Calculated properties

Formula, Case, Method, Remark, "Log10 of the rate constant in cm³ molecule⁻¹ s⁻¹ (100 °C, high-pressure limit)", "Log10 of the rate constant in cm³ molecule⁻¹ s⁻¹ (200 °C, high-pressure limit)", "Log10 of the rate constant in cm³ molecule⁻¹ s⁻¹ (300 °C, high-pressure limit)", "Log10 of the rate constant in cm³ molecule⁻¹ s⁻¹ (400 °C, high-pressure limit)"
gas-phase ligand exchange NbCp(CO)4 + AlH3 → NbH(CO)4 + AlH2Cp, -, transition-state theory with Eckart tunneling on PW6B95-D3(BJ)//ωB97X-D3(BJ), "not checked against measurements; in ωB97M-V at 300 °C it's limited by the products' separation, so only an upper bound", -38.0, -31.3, -27.0, -23.9
the gas-phase ligand exchange WBr5 + SiH3N(CH3)2 → W(N(CH3)2)Br4 + SiH3Br, -, transition-state theory with Eckart tunneling on ωB97M-V//ωB97X-D3(BJ) (ωB97X-V for some structures), "not checked against measurements; overstated, as the saddle lies below the reactants; strong spin-orbit coupling is left out", -17.9, -17.7, -17.5, -17.3
the gas-phase protolysis Ti(NH2)CpCl2 + NH3 → Ti(NH2)2CpCl + HCl, -, transition-state theory with Eckart tunneling on PW6B95-D3(BJ)//ωB97X-D3(BJ), the same calculation in ωB97M-V missed its lab check on rates, -23.3, -21.2, -19.8, -18.9
the gas-phase abstraction Rh(EtCp)(cod) + OH → Rh(cyclo[C(CH2CH2)CHCHCHCH])(cod) + H2O, "cod: 1,5-cyclooctadiene", transition-state theory with Eckart tunneling on PW6B95-D3(BJ)//ωB97X-D3(BJ), not checked against measurements, -11.8, -11.9, -12.0, -12.0
gas-phase protolysis Ni(CH2CHCH2)Cp + (CH3)2NNH2 → Ni(CH3N(CH3)NH)Cp + CH3CHCH2, -, transition-state theory with Eckart tunneling on r2SCAN-D4//ωB97X-D3(BJ), the same calculation in ωB97M-V missed its lab check on rates, -23.0, -21.6, -20.6, -19.9
the gas-phase abstraction Rh(EtCp)(cod) + CH3 → Rh(cyclo[C(CH2CH2)CHCHCHCH])(cod) + CH4, "cod: 1,5-cyclooctadiene", transition-state theory with Eckart tunneling on PW6B95-D3(BJ)//ωB97X-D3(BJ), not checked against measurements, -19.0, -18.1, -17.3, -16.7
gas-phase conversion of GaF2I to GaFI2 via protonolysis by HI with release of HF, -, transition-state theory with Eckart tunneling on CCSD(T)//ωB97X-D3(BJ), "the same calculation in ωB97M-V missed its lab check on rates; overstated, as the saddle lies below the reactants; its basis overbinds saddles with such heavy atoms, so the barrier is probably too low", -11.5, -11.8, -12.0, -12.1
the gas-phase oxidative addition Pt(CH3)2(cod) + GeH4 → PtH(GeH3)(CH3)2(cod), "cod: 1,5-cyclooctadiene", transition-state theory with Eckart tunneling on PW6B95-D3(BJ)//ωB97X-D3(BJ), the same calculation in ωB97M-V missed its lab check on rates; may be far slower at low pressure, -23.9, -21.9, -20.5, -19.6
gas-phase conversion of GeCl3I to GeCl2I2 via protonolysis by HI with release of HCl, -, transition-state theory with Eckart tunneling on r2SCAN-D4//ωB97X-D3(BJ), the same calculation in ωB97M-V missed its lab check on rates, -29.6, -26.2, -23.9, -22.2
gas-phase ligand exchange Cu(P(CH3)3)(acac) + Al(CH3)3 → Cu(P(CH3)3)(CH3) + Al(acac)(CH3)2, acac: acetylacetonate, transition-state theory with Eckart tunneling on PW6B95-D3(BJ)//ωB97X-D3(BJ), "not checked against measurements; a far lower saddle may exist; overstated, as the saddle lies below the reactants", -11.4, -12.5, -13.2, -13.6
the gas-phase oxidative addition Rh(CH2CHCH2)(CO)2 + N2H4 → Rh(CH2CHCH2)(NH2)2(CO)2, -, transition-state theory with Eckart tunneling on CCSD(T)//ωB97X-D3(BJ), "the same calculation in ωB97M-V missed its lab check on rates; spin-contaminated; may be far slower at low pressure; its basis overbinds saddles with such heavy atoms, so the barrier is probably too low", -38.9, -33.7, -30.3, -27.9
oxidative addition reaction IrCl3 + SiH2Cl2 → IrH(SiHCl2)Cl3 in the gas phase, -, transition-state theory with Eckart tunneling on PBE0-D3(BJ)//ωB97X-D3(BJ), "the same calculation in ωB97M-V missed its lab check on rates; overstated, as the saddle lies below the reactants; may be far slower at low pressure; another path may be far faster; strong spin-orbit coupling is left out", -10.7, -11.6, -12.2, -12.6
the gas-phase ligand exchange Rh(Me-amd)(CO)2 + AlCl3 → RhCl(CO)2 + Al(Me-amd)Cl2, "Me-amd: N,N'-dimethylacetamidinate", transition-state theory with Eckart tunneling on PBE0-D3(BJ)//ωB97X-D3(BJ), "not checked against measurements; in ωB97M-V at 300 °C it's limited by collisions, so only an upper bound; overstated, as the saddle lies below the reactants; the pair may be trapped as a complex", -9.6, -9.6, -9.5, -9.5
gas-phase conversion of SiH2IOCH3 to SiH2(OCH3)2 via protonolysis by CH3OH with release of HI, -, transition-state theory with Eckart tunneling on PBE0-D3(BJ)//ωB97X-D3(BJ), the same calculation in ωB97M-V missed its lab check on rates, -20.4, -19.2, -18.5, -17.9
gas-phase conversion of Mo(OH)2Cl2 to Mo(OH)3Cl via protonolysis by H2O with release of HCl, -, transition-state theory with Eckart tunneling on r2SCAN-D4//ωB97X-D3(BJ), "the same calculation in ωB97M-V missed its lab check on rates; overstated, as the saddle lies below the reactants", -14.2, -13.3, -12.9, -12.8
gas-phase abstraction reaction of O atoms with B(CH3)3 to give B(CH2)(CH3)2 and OH, -, transition-state theory with Eckart tunneling on ωB97M-V//ωB97X-D3(BJ), -, -13.4, -13.0, -12.7, -12.5
Pt(acac)2 + SiH2I2 → Pt(acac)I + SiH2IOC(CH3)(CHC(CH3)(O)) (gas phase), acac: acetylacetonate, transition-state theory with Eckart tunneling on r2SCAN-D4//ωB97X-D3(BJ), not checked against measurements; a lower saddle may exist; the pair may be trapped as a complex, -31.2, -27.8, -25.6, -24.0
gas-phase ligand exchange BBr3 + Al(N(CH3)2)3 → BBr2N(CH3)2 + Al(N(CH3)2)2Br, -, transition-state theory with Eckart tunneling on PBE0-D3(BJ)//ωB97X-D3(BJ), "not checked against measurements; in ωB97M-V at 300 °C it's limited by collisions, so only an upper bound; overstated, as the saddle lies below the reactants; the pair may be trapped as a complex", -9.7, -9.6, -9.6, -9.5
gas-phase conversion of Mo(CH2CHCH2)4 to Mo(CH2CHCH2)3Cl via protonolysis by HCl with release of CH3CHCH2, -, transition-state theory with Eckart tunneling on PBE0-D3(BJ)//ωB97X-D3(BJ), the same calculation in ωB97M-V missed its lab check on rates, -23.0, -20.9, -19.4, -18.4
gas-phase abstraction Rh(EtCp)(chd) + CH3 → Rh(cyclo[C(CHCH3)CHCHCHCH])(chd) + CH4, "chd: 1,3-cyclohexadiene", transition-state theory with Eckart tunneling on ωB97M-V//ωB97X-D3(BJ), not checked against measurements, -17.9, -17.0, -16.3, -15.8
gas-phase conversion of Ta(OH)2Cl3 to Ta(OH)3Cl2 via protonolysis by H2O with release of HCl, -, transition-state theory with Eckart tunneling on ωB97M-V//ωB97X-D3(BJ), this method missed its lab check on rates, -14.2, -14.0, -13.9, -13.8
gas-phase conversion of WO(NH2)2F2 to WO(NH2)3F via protonolysis by NH3 with release of HF, -, transition-state theory with Eckart tunneling on PBE0-D3(BJ)//ωB97X-D3(BJ), the same calculation in ωB97M-V missed its lab check on rates, -18.2, -17.2, -16.5, -16.0
the gas-phase protolysis WH(O)2Cl + H2 → WH2(O)2 + HCl, -, transition-state theory with Eckart tunneling on ωB97M-V//ωB97X-D3(BJ), this method missed its lab check on rates, -31.3, -27.3, -24.7, -22.8
gas-phase conversion of Al(C2H5)2Cl to Al(C2H5)Cl2 via protonolysis by HCl with release of C2H6, -, transition-state theory with Eckart tunneling on PW6B95-D3(BJ)//ωB97X-D3(BJ), the same calculation in ωB97M-V missed its lab check on rates, -13.6, -13.5, -13.4, -13.3